[HSE06] nitrogen trifluoride (NF3) (I-43m): calculated least direct gap = 8.94 eV
[Boltzmann equation in the hybrid HSE06] CuBS2 (I-42d), temperature: 300: mean lattice thermal conductivity in HSE06 at 300 K = 10.8 W/(m K), lattice thermal conductivity in its worst direction at 300 K by the Boltzmann equation in HSE06 = 10.20 W/(m K), ratio of the best direction's lattice thermal conductivity to the worst's at 300 K by the Boltzmann equation in HSE06 = 1.18, mean width of the phonons, as a share of their frequency, at 300 K by the Boltzmann equation in HSE06 = 1.78 %, share of the lattice thermal conductivity that is tunnelling between modes at 300 K by the Boltzmann equation in HSE06 = 2.17 %
[HSEsol] magnesium selenate (MgSeO4) (Cmcm): calculated band gap = 5.51 eV
[r2SCAN+rVV10] In4S2Se3 (C2/m): magnetic moment = 0.00 μB per atom
[PBEsol] As2Ba2ClLa (P-3m1): bulk modulus = 39 GPa
[r²SCAN] LaO4Pa (R-3m), temperature: 300: lattice thermal conductivity in its best direction at 300 K by the Boltzmann equation in r2SCAN = 9.67 W/(m K), mean lattice thermal conductivity with one isotope of each element at 300 K by the Boltzmann equation in r2SCAN = 9.34 W/(m K), share of the heat-carrying phonons' scattering that is by four-phonon collisions at 300 K by the Boltzmann equation in r2SCAN = 3.5 %, free path beyond which half of the heat is carried at 300 K by the Boltzmann equation in r2SCAN = 27.5 nm, lattice thermal conductivity along a at 300 K by the Boltzmann equation in r2SCAN = 9.17 W/(m K), lattice thermal conductivity along b at 300 K by the Boltzmann equation in r2SCAN = 9.17 W/(m K)
[r²SCAN] Ag2HgSiTe4 (Pc): lattice thermal conductivity in its best direction at 300 K by the Boltzmann equation in r2SCAN = 0.48 W/(m K)
[r2SCAN+U] gallium vanadate (GaVO4) (P3121): shear modulus = 15 GPa, Young's modulus = 34 GPa
[r²SCAN] zircon-type titanium orthosilicate, spin polarisation off: bulk modulus = 248 GPa
[r²SCAN] Li3ScTi4Co2Ni3Ge5 (C2): magnetic moment = 0.00 μB per atom
[vdW-DF-cx] Ca2LaN2 (R-3m): formation energy = -1.10 eV per atom
[HSE06] GaSbTe (R-3m): calculated least direct gap = 0.44 eV